Computed values

compound, space group, functional, lattice constant a [Å], lattice constant b [Å], lattice constant c [Å]
orthorhombic AgCuNiO₂, Pnma, PBE+U, 7.809, 2.984, 11.02